DFT results

compound & space group & theory & N(E) within ~0.2 eV of EF [states/eV per atom] \\
\hline
Rh₅AgIn₄ & P4/mmm, tetragonal & HSE12s & 0.253 \\
NiZn₂Al₆ & P-62m, hexagonal & MGGAC & 0.240 \\